Simulation summary

crystal & space group & system & observed & method & remark & result \\
\hline
orthorhombic Ti$_3$Sn(001) surface & - & thickness t = 7.1 Å & - & PW91 & doubtful: it includes the strain energy of another functional's geometry & surface energy γ 1.68 J/m^2 \\
ordered In$_{0.4}$Ga$_{0.2}$Al$_{0.4}$As(11$\bar{2}$0) surface & R3m, No. 160 & thickness t = 6.2 Å & - & DFT-PBEsol & - & mean distance to the closest neighbouring atom 2.483 angstrom; slab thickness between the outermost nuclei 4.850 angstrom; shortest nearest-neighbor distance 2.426 angstrom \\
TaNbW2Si8 & Cmm2 & (010) surface, 8.0 Å film & - & PET-OMat-S (machine-learned potential) & - & surface energy γ 2.05 J/m^2 \\
tungsten phosphide (WP) & P$\bar{6}$m2, No. 187 & - & - & PW91 & doubtful: it includes the strain energy of another functional's geometry & heat of formation -0.40 eV atom⁻¹ \\
CrSb2 & Pnnm & Se substituting for Sb, 1 in 16 & - & DFT (LDA) & not the ground state; doubtful: it includes the strain energy of another functional's geometry & energy of substitution -0.77 eV \\
beta-magnesium pyrophosphate(110) surface & - & thickness t = 5.0 Å & - & DFT-PBEsol & - & electron affinity (EA) 2.70 eV \\
Ti$_2$PtNiSi$_2$(100) surface & Pmn2$_1$, No. 31 & thickness t = 5.6 Å & - & DFT-r2SCAN & - & work function 4.55 eV \\
lanthanum monoselenide (LaSe) & Immm, No. 71 & - & - & AM05 & - & mean density of states in a window of roughly ±0.4 eV centred on E$_F$ 0.549 states/eV per atom \\
GeCSi$_6$ & Pm, No. 6 & - & - & DFT-PBE & - & average nearest-neighbor distance around Ge (CN = 4) 2.313 angstrom; average nearest-neighbor distance around C (CN = 4) 2.054 angstrom \\
Al$_2$NP & Cm, No. 8 & ε$_{biaxial}$ = -2.25%, strain plane (10$\bar{1}$0) in the ordered-cell basis & - & DFT-PBE & - & unit-cell parameter a 6.138 angstrom; b-axis lattice constant 3.411 angstrom; lattice parameter c 5.664 angstrom \\
Ga3Al3As2Sb4 & Cm & Sn substituting for Sb (site 4 of 4), 12.5% Sn & - & DFT-PBEsol & - & unit-cell parameter a 22.15 angstrom; b-axis lattice constant 4.205 angstrom; lattice parameter c 7.354 angstrom; ⟨d$_{NN}$⟩ (dopant site, 4-fold coordination) 2.602 angstrom; change in cell volume per atom 0.011 % \\
ordered Al$_{0.5}$In$_{0.5}$Sb$_{0.875}$As$_{0.125}$ & Fmm2, No. 42 & - & - & PET-OMAD-S (machine-learned potential) & - & heat of formation -0.11 eV atom⁻¹ \\
InAlSbBi(11$\bar{2}$0) surface & R3m, No. 160 & thickness t = 9.2 Å & - & DFT-PBE & - & IP 4.49 eV \\
rhombohedral vanadium(III) oxide(0001) surface & - & thickness t = 7.1 Å & V2O3 (R-3c): work function 4.9 eV (photoemission spectroscopy) & DFT-PBEsol & doubtful & work function 3.51 eV \\
ferroelectric sodium nitrite(010) surface & - & thickness t = 8.1 Å & - & DFT-r2SCAN & - & surface energy γ 0.45 J/m^2 \\
Sb$_4$SeS$_3$I$_4$ & Pm, No. 6 & - & - & PBE+D3 & doubtful & directional harmonic mean hole mass ⟨1/m$_h$*⟩⁻¹ 0.930 m_e \\
TaSnS$_4$ & P2/m, No. 10 & neutral Sn self-interstitial (Sn$_\text{i}$), cell size N$_{atoms}$ = 24 & - & PBE+D3(BJ) & - & largest host-atom relaxation distance 0.552 angstrom \\
sulfur (S) & Pm$\bar{3}$m, No. 221 & - & S (orthorhombic, Fddd): bulk modulus 7.7 GPa & DFT-PBEsol & - & compression modulus 95 GPa \\
ordered AlP$_{0.2}$As$_{0.6}$Sb$_{0.2}$ & R3m, No. 160 & C atom occupying an As lattice site (C$_\text{As}$) (site 3 of 3), 1/12 substitution & - & AM05 & doubtful & total spin magnetic moment of the cell 0.004 Bohr magnetons; largest local magnetic moment (spin contribution) 0.001 Bohr magnetons \\
Tl$_3$AsSe$_2$S & Cm, No. 8 & - & - & DFT-r2SCAN & - & mean nearest-neighbor distance d$_{NN}$(Se) 2.412 angstrom; mean nearest-neighbor distance d$_{NN}$(S) 2.241 angstrom \\
YAuGe & Cmc2$_1$, No. 36 & - & - & r2SCAN+SOC & doubtful & mean density of states in a window of roughly ±0.4 eV centred on E$_F$ 0.160 states/eV per atom \\
CsRbAgBiBr$_6$ & P4mm, No. 99 & - & - & PET-OMAD-S (machine-learned potential) & doubtful: the cell and its end members may not have kept one structure & energy of mixing ΔE$_{mix}$ (reference states: Cs$_2$AgBiBr$_6$ and Rb$_2$AgBiBr$_6$, both in space group P4/mmm) -2.452 meV per atom \\
ordered In$_{2.5}$Ga$_{0.5}$N$_2$As & P31m, No. 157 & Si atom occupying an As lattice site (Si$_\text{As}$), 1/6 substitution & - & MACE-MPA-0+D3(BJ) (machine-learned potential) & - & energy of substitution 1.22 eV \\
rock-salt tin monoselenide(001) surface & Fm$\bar{3}$m, No. 225 & thickness t = 17.8 Å & - & DFT-PBEsol & - & surface energy γ 0.21 J/m^2 \\